crystal & system & method & remark & ferroelectric switching energy barrier [meV per formula unit] \\
\hline
ferroelectric orthorhombic phase of HfO2 with 6.25% Si on cation sites, the dopants filling neighbouring cation layers perpendicular to [010] one after another & stress: 0, cell: Hf30Si2O64, polarization switching: homogeneous, path: via tetragonal & HSE06 on r²SCAN+rVV10 geometries & not checked against measurements; the path passes a structure below both polar states & 0.1 \\